a-HfO$_2$/a-In$_3$GaZn$_2$O$_8$ interface with a nearby oxygen vacancy, 6.4 Å into the amorphous In3GaZn2O8 from interface 1, at a site bonded to 1 Ga + 2 In + 1 Zn / HSE06 hybrid DFT (remark: one site in one model; one charge is only metastable; the glass itself may hold the carrier; a lower structure may be missing; this method missed its lab check) / transition level above valence band of amorphous In3GaZn2O8 (+2/0): 2.84 eV / transition level below conduction band of amorphous In3GaZn2O8 (+2/0): -0.57 eV / transition level above valence band of amorphous HfO2 (+2/0): 3.00 eV / transition level below conduction band of amorphous HfO2 (+2/0): 2.56 eV
hydrogen interstitial near the heterointerface of an amorphous Al$_2$O$_3$ film on amorphous In$_3$GaZn$_2$O$_8$, 0.2 Å into the amorphous Al2O3 from interface 2, bonded to 1 O at charge +1, bonded to 1 Ga at charge -1 / TASK (remark: one site in one model; one charge is only metastable; the H stays a proton, with its electrons on the stack's own atoms; its depth differs with its charge; the same calculation in HSE06 missed its lab check) / transition level above valence band of amorphous In3GaZn2O8 (+1/0): 4.03 eV